Q: What does PBEsol+U give for the (100) surface of GdCuGa3 (I4mm) (8.2 Å film)?
A: The work function is 4.18 eV.

Task: estimate the PBEsol result for the (110) surface of Co₂FeNi₂Pt₃ (P4mm) (film 7.6 angstroms in thickness).
Answer: work function 5.20 eV

Q: What does r2SCAN give for a (11-20) film of YbHg2 (about 10 Å thick)?
A: The work function is 3.89 eV.

Task: estimate the HSE06 result for a neutral zinc vacancy (VZn) (site 2 of 2) in a sheet of In₂S₅Zn₂ (simulation box of 36 atoms) (remark: doubtful).
Answer: work function 7.22 eV

Task: estimate the r2SCAN result for the (112̄0) surface of InRhSrZn (R3m) (film 8.8 angstroms in thickness).
Answer: work function 3.44 eV

Task: estimate the HSE06 result for a film with its surfaces parallel to the (110) planes of CaInLaZn (~8 Å thick).
Answer: work function 3.46 eV

Task: estimate the r2SCAN result for the (0001) surface of D019 Co3Pt (P63/mmc) (6.1 Å film).
Answer: work function 4.91 eV

Task: estimate the SG4 result for the (112̄0) surface of AgBa₂Cu (R3m) (film 4.6 angstroms in thickness).
Answer: work function 2.48 eV

Q: What does PBEsol give for the (110) surface of CoNi2B (Cmcm) (5.2 Å film)?
A: The work function is 4.89 eV.

Task: estimate the PBEsol result for the (010) surface of RhCoCuAl3 (Amm2) (10.4 Å film).
Answer: work function 4.81 eV

Q: What does HSE06 give for the (110) surface of Nb5Ru (P4/mmm) (4.5 Å film)?
A: The work function is 4.36 eV.

Q: What does MS-B86bl give for the (100) surface of B₂CY (Pbam) (film 10.0 angstroms in thickness)?
A: The work function is 2.77 eV.

Q: What does r2SCAN+SOC give for the (100) surface of AlAuTa₂ (I4/mmm) (film 5.8 angstroms in thickness)?
A: The work function is 4.18 eV.

Q: What does r2SCAN+D3(BJ) give for an antimony atom occupying a tellurium lattice site (SbTe) (site 2 of 3) in a sheet of Hf₂S₃TaTe₃ (1 of 9 replaced)?
A: The work function is 4.72 eV.

Task: estimate the HSE03 result for the (100) surface of B19 MoRh (Pmma) (6.6 Å film).
Answer: work function 4.84 eV

Task: estimate the r2SCAN+SOC result for the (112̄0) surface of La₅NS₄ (R3̄m) (film 4.0 angstroms in thickness).
Answer: work function 2.29 eV

Q: What does TM give for the (100) surface of Ag₂Zr (I4/mmm) (film 8.8 angstroms in thickness)?
A: The work function is 4.04 eV.

Q: What does PBEsol give for the (001) surface of Ag₃In (Pmmn) (film 15.3 angstroms in thickness)?
A: The work function is 4.33 eV.

Q: What does r2SCAN give for the (010) surface of AgSbSe (Pnma) (film 8.6 angstroms in thickness)?
A: The work function is 4.97 eV.

Q: What does PBEsol give for the (101) surface of Nb4VMn5 (P4/mmm) (8.8 Å film)?
A: The work function is 3.91 eV.

Q: What does LDA give for the (010) surface of GeS₃Sc₆Se₂ (C2/m) (film 16.8 angstroms in thickness)?
A: The work function is 3.40 eV.

Q: What does r2SCAN give for the (110) surface of GaPdZr₂ (P4/mmm) (film 6.4 angstroms in thickness)?
A: The work function is 3.96 eV.

Q: What does r2SCAN+D4 give for the (110) surface of CdLi₂Tl (F4̄3m) (film 7.1 angstroms in thickness)?
A: The work function is 3.94 eV.

Q: What does PBEsol give for the (11-20) surface of Hf2GaC (P63/mmc) (8.1 Å film)?
A: The work function is 3.21 eV.

Task: estimate the MS1 result for a film with its surfaces parallel to the (101̄1) planes of BPt₂ (~10 Å thick).
Answer: work function 5.15 eV

Q: What does r2SCAN+SOC give for the (100) surface of GeTaY (P4/nmm) (film 8.0 angstroms in thickness)?
A: The work function is 3.79 eV.

Q: What does PBEsol give for the (010) surface of AlAu₂Pd₃ (Cmmm) (film 6.2 angstroms in thickness)?
A: The work function is 5.14 eV.

Task: estimate the HSE06 result for the (110) surface of K₂Pd₃Te₄ (Fmmm) (film 11.4 angstroms in thickness).
Answer: work function 4.40 eV

Task: estimate the HSE06 result for the (001) surface of AgAuTe (C2/m) (film 11.1 angstroms in thickness).
Answer: work function 5.28 eV

Task: estimate the r2SCAN result for the (111) surface of I₆Rb₂Ru (Fm3̄m) (film 6.4 angstroms in thickness) (remark: doubtful).
Answer: work function 5.47 eV

Q: What does WC give for the (100) surface of ordered Ga₀.₅Al₀.₅As₀.₅Sb₀.₅ (Pmm2) (film 6.3 angstroms in thickness) (remark: doubtful)?
A: The work function is 4.65 eV.

Q: What does LDA give for the (10-10) surface of Zr2NiP2 (P63/mmc) (6.5 Å film) (remark: doubtful)?
A: The work function is 3.70 eV.